Simulation summary

CuAu-ordered GaAlAs2, point defect Pb_Ga, ordered alloy by DD-RSH-CAM => nearest-neighbour Pb–As distance, charge state +1 2.64 Å, off-centre displacement of the Pb atom at charge +1 0.01 Å, nearest-neighbour Pb–As distance, charge state 0 2.72 Å, off-centre displacement of the Pb atom at charge 0 0.08 Å, nearest-neighbour Pb–As distance, charge state -1 2.78 Å, off-centre displacement of the Pb atom at charge -1 0.42 Å